* intermediate in the aqueous oxidation of the Si-H bond of SiHF2-H by H2O2, 3 further explicit waters, etchant at 1 mol/L, multistep oxidation; at this point: adduct: ωB97M-V/SMD//B3LYP-D4 Wiberg bond index (WBI) for the Si-H bond to the departing group 0.83, net atomic charge of the silicon centre from intrinsic atomic orbitals 1.45 e, IAO charge on the leaving H -0.23 e, Wiberg bond index of the newly formed Si–O bond 0.47
* a-InZnO (In:Zn = 2:1), O atom (neighbours In at 2.12 Å (which has 5 O), In at 2.18 Å (6 O), In at 2.22 Å (5 O), In at 2.23 Å (6 O); 2.38 Å from the defect) at an O vacancy (charge +2; the missing O was bonded to 3 In and 1 Zn; nearest metals Zn at 1.9 Å, In at 2.1 Å, In at 2.4 Å, In at 2.9 Å and In at 3.3 Å): HSE06 ΔSCF on r2SCAN geometries (remark: not checked against measurements; a learned potential made the glass; includes a lasting rearrangement of the glass; without the cell's charged background, about 0.2 eV higher per unit of positive charge) EB(O 1s) − ⟨EB(O 1s, defect-free film)⟩ 0.38 eV